DFT results

Crystal & Symmetry & Method & Result \\
\hline
Ba2BeSb2 & Ibam & r²SCAN + SOC & VB spin splitting 0.00 meV; k-linear spin-splitting coefficient of the valence band 0.00 eV Å; CB spin splitting 0.00 meV; spin-splitting strength α in the conduction band 0.00 eV Å \\
CaBiO2F & P21/m & r²SCAN + SOC & VB spin splitting 0.00 meV; k-linear spin-splitting coefficient of the valence band 0.00 eV Å; CB spin splitting 0.00 meV; spin-splitting strength α in the conduction band 0.00 eV Å \\
Ba3GeI2 & Fddd & r²SCAN + SOC & VB spin splitting 0.00 meV; k-linear spin-splitting coefficient of the valence band 0.00 eV Å; CB spin splitting 0.00 meV; spin-splitting strength α in the conduction band 0.00 eV Å \\
LaInTeO₆ & P3̄1c & r²SCAN + SOC & VB spin splitting 0.00 meV; k-linear spin-splitting coefficient of the valence band 0.00 eV Å; CB spin splitting 0.00 meV; spin-splitting strength α in the conduction band 0.00 eV Å \\
K₂AgAsCl₆ & R3̄ & r²SCAN + SOC & VB spin splitting 0.00 meV; k-linear spin-splitting coefficient of the valence band 0.00 eV Å; CB spin splitting 0.00 meV; spin-splitting strength α in the conduction band 0.00 eV Å \\
LiSrSeI & R3̄m & r²SCAN + SOC & VB spin splitting 0.00 meV; k-linear spin-splitting coefficient of the valence band 0.00 eV Å; CB spin splitting 0.00 meV; spin-splitting strength α in the conduction band 0.00 eV Å \\
Tl2TiCl6 & Fm-3m & r²SCAN + SOC & VB spin splitting 0.00 meV; k-linear spin-splitting coefficient of the valence band 0.00 eV Å; conduction-band spin-orbit splitting ΔSO 0.019 eV; CB spin splitting 0.00 meV; spin-splitting strength α in the conduction band 0.00 eV Å \\
K₃BrF₆ & P2₁/c & r²SCAN + SOC & VB spin splitting 0.00 meV; k-linear spin-splitting coefficient of the valence band 0.00 eV Å; CB spin splitting 0.00 meV; spin-splitting strength α in the conduction band 0.00 eV Å \\
HgReO₄Cl & C2/m & r²SCAN + SOC & VB spin splitting 0.00 meV; k-linear spin-splitting coefficient of the valence band 0.00 eV Å; CB spin splitting 0.00 meV; spin-splitting strength α in the conduction band 0.00 eV Å \\
rutile-type zirconium oxide & - & r²SCAN + SOC & VB spin splitting 0.00 meV; k-linear spin-splitting coefficient of the valence band 0.00 eV Å; CB spin splitting 0.00 meV; spin-splitting strength α in the conduction band 0.00 eV Å \\
Cd₂GeSe₄ & I4̄2m & r²SCAN + SOC & VB spin splitting 0.00 meV; CB spin splitting 0.00 meV \\
Hg3BrF & Imm2 & r²SCAN + SOC & VB spin splitting 5 meV; k-linear spin-splitting coefficient of the valence band 0.22 eV Å; CB spin splitting 7 meV \\
layered perovskite K₂La₂Ti₃O₁₀ & - & r²SCAN + SOC & VB spin splitting 0.00 meV; k-linear spin-splitting coefficient of the valence band 0.00 eV Å; CB spin splitting 0.00 meV; spin-splitting strength α in the conduction band 0.00 eV Å \\
CaTaO₂N (calcium tantalum oxynitride) & P2₁/c & r²SCAN + SOC & VB spin splitting 0.00 meV; k-linear spin-splitting coefficient of the valence band 0.00 eV Å; CB spin splitting 0.00 meV; spin-splitting strength α in the conduction band 0.00 eV Å \\
LiAgO₂ & P4₂/mmc & r²SCAN + SOC & VB spin splitting 0.00 meV; k-linear spin-splitting coefficient of the valence band 0.00 eV Å; CB spin splitting 0.00 meV; spin-splitting strength α in the conduction band 0.00 eV Å \\
Ca₃Ce₂HfN₆ & C2/m & r²SCAN + SOC & VB spin splitting 0.00 meV; k-linear spin-splitting coefficient of the valence band 0.00 eV Å; CB spin splitting 0.00 meV; spin-splitting strength α in the conduction band 0.00 eV Å \\
BaCaSnSb₂ & Cmc2₁ & r²SCAN + SOC & VB spin splitting 76 meV; CB spin splitting 140 meV \\
FrNa₂NbO₄ & I4̄2m & r²SCAN + SOC & VB spin splitting 0.00 meV; CB spin splitting 0.00 meV \\
C₇H₅O₂I & P2₁ & r²SCAN + SOC & VB spin splitting 10 meV; k-linear spin-splitting coefficient of the valence band 0.05 eV Å; CB spin splitting 0.00 meV \\
Ag2PtCl2F4 & C2/m & r²SCAN + SOC & VB spin splitting 0.00 meV; k-linear spin-splitting coefficient of the valence band 0.00 eV Å; CB spin splitting 0.00 meV; spin-splitting strength α in the conduction band 0.00 eV Å \\
Ga₂S₃ (gallium sesquisulfide) & P2₁/c & r²SCAN + SOC & VB spin splitting 0.00 meV; k-linear spin-splitting coefficient of the valence band 0.00 eV Å; CB spin splitting 0.00 meV; spin-splitting strength α in the conduction band 0.00 eV Å \\
Cs4CdZnSn2 & C2/m & r²SCAN + SOC & VB spin splitting 0.00 meV; k-linear spin-splitting coefficient of the valence band 0.00 eV Å; CB spin splitting 0.00 meV; spin-splitting strength α in the conduction band 0.00 eV Å \\
Fr₂ZnS₂ & Ibam & r²SCAN + SOC & VB spin splitting 0.00 meV; k-linear spin-splitting coefficient of the valence band 0.00 eV Å; CB spin splitting 0.00 meV; spin-splitting strength α in the conduction band 0.00 eV Å \\
Pb₃(AsO₄)Br₃ & R3m & r²SCAN + SOC & VB spin splitting 57 meV; CB spin splitting 110 meV \\
RbHClF & Ima2 & r²SCAN + SOC & VB spin splitting 0.00 meV; CB spin splitting 0.00 meV \\
NaSn2SbCl8 & P2/m & r²SCAN + SOC & VB spin splitting 0.00 meV; k-linear spin-splitting coefficient of the valence band 0.00 eV Å; CB spin splitting 0.00 meV; spin-splitting strength α in the conduction band 0.00 eV Å \\
K₂CaMgP₂ & Ibam & r²SCAN + SOC & VB spin splitting 0.00 meV; k-linear spin-splitting coefficient of the valence band 0.00 eV Å; CB spin splitting 0.00 meV; spin-splitting strength α in the conduction band 0.00 eV Å \\
TlP₃O₉ & Cc & r²SCAN + SOC & VB spin splitting 0.00 meV; CB spin splitting 0.00 meV \\
C₁₂H₁₁N₅O₂S & Pc & r²SCAN + SOC & VB spin splitting 0.00 meV; CB spin splitting 0.00 meV \\
CaSeO4 & P21/c & r²SCAN + SOC & VB spin splitting 0.00 meV; k-linear spin-splitting coefficient of the valence band 0.00 eV Å; CB spin splitting 0.00 meV; spin-splitting strength α in the conduction band 0.00 eV Å \\
Rb₃Pa₃UN₈ & R3̄m & r²SCAN + SOC & VB spin splitting 0.00 meV; k-linear spin-splitting coefficient of the valence band 0.00 eV Å; CB spin splitting 0.00 meV; spin-splitting strength α in the conduction band 0.00 eV Å \\
PtS₂ (platinum(IV) sulfide) & Pbca & r²SCAN + SOC & VB spin splitting 0.00 meV; k-linear spin-splitting coefficient of the valence band 0.00 eV Å; CB spin splitting 0.00 meV; spin-splitting strength α in the conduction band 0.00 eV Å \\